Calculated properties

According to DFT-r2SCAN, tetragonal strontium molybdenum oxide Sr8Mo8O23 (I4/mmm) has a volume of 12.9 Å³/atom. According to DFT-r2SCAN, La3Mn2N6 (I4/mmm) has a shear modulus of 78 GPa and a Young's modulus of 201 GPa. At the r2SCAN+rVV10 level, tetragonal Hg2TeI2 (3 0 1) (I-42d) shows a surface energy of 0.11 J/m2. According to DFT-r2SCAN, MgZrCu4 (F-43m) has a net moment of 0.00 μB/atom. According to r2SCAN+rVV10, trigonal copper palladium telluride CuPdTe3 (P3m1) (treated as non-magnetic) has a density of 7.22 g/cm³, a cohesive energy of 3.40 eV/atom and a states at Fermi level of 0.335 per eV per atom. According to r2SCAN+rVV10, NiAs-type TiAs (P63/mmc) has a volume of 17.5 Å³/atom. According to r2SCAN+DMFT at 600 K with a fixed double counting, monoclinic nickel molybdenum nitride Ni3Mo8N12 (C2/m) has a magnetic ions' share of the states at the poorer edge of the gap by DMFT, taken as 0 if there is no gap or a wide band sets it of 0.00 %. At the DFT-r2SCAN level, trigonal intermetallic MgCu2Ag (P3) shows an energy above competing phases of 19 meV/atom.